Calculated properties

At the r²SCAN level, zircon-type TbAsO₄ shows a bulk modulus of 144 GPa.
At the r²SCAN level, MnPd₅Bi in #123 shows a bulk modulus of 135 GPa.
At the r²SCAN level, In3PO4 in P63 shows a bulk modulus of 19 GPa.
At the r²SCAN level, Ag₂Zn in #139 shows a bulk modulus of 105 GPa.